Computed values

Q: What does rev-vdW-DF2 give for the Ru(10-15) surface with a cyclopentadienyl adlayer (surface cell area 1.35 nm²) (remark: lies above a mixture of thinner and denser layers in rev-vdW-DF2)?
A: The work function Φ at 3.7 nm⁻² is 3.64 eV and the mean Bader partial charge summed over each adsorbate, at 3.7 adsorbates per square nanometer is -0.51 e.

Q: What does r²SCAN+rVV10 give for epitaxial Ni strained to the in-plane lattice of Mo(100) (1 ML thick) (remark: the slab's magnetism may be an artefact)?
A: The Φ is 5.04 eV, the d_min(first layer–Mo_sub) is 2.51 Å, the q_Bader per atom (first layer) is -0.41 e, the magnitude of the Hirshfeld spin moment per top-layer atom is 0.62 μ_B and the surface-layer d-band centre with respect to the Fermi level is -1.73 eV.

Q: What does PBEsol on rescaled r²SCAN geometries give for a freestanding (111) thin film (t = 0.48 nm) of Ta (No. 229) (number of atomic layers N = 5) (remark: this method missed its lab check on elements' work functions)?
A: The work function Φ is 3.79 eV.

Task: estimate the rev-vdW-DF2//r²SCAN+rVV10 result for initially bare NiAl(110), after adsorbing 4.3 S per nm² (0.92 nm² cell) (remark: r2SCAN+rVV10 missed its lab check on level shifts).
Answer: Φ 5.15 eV and Φ(modified) − Φ(unmodified) 0.27 eV